Computed values

| Formula | Space group | Theory | Lowest optical phonon frequency at Γ (imaginary shown as negative) [cm⁻¹] |
|---|---|---|---|
| triclinic calcium ruthenium nitride Ca4RuN4 | P-1, no. 2 | PBEsol | 123.7 |
| LaScNb2O8 | I-4 | SevenNet-0+D3(BJ) (machine-learned potential) | 88.64 |